[rev-vdW-DF2] crystalline W(C5H4tBu)2Cl2, molecular crystal, space group P21, hypothetical packing copied from the Mo analogue: mean W–Cl bond distance = 2.490 Å, mean W–C bond distance = 2.325 Å, closest intermolecular Cl···H contact = 2.46 Å, closest intermolecular C···H contact = 2.67 Å, shortest nonbonded H...H distance between molecules = 2.17 Å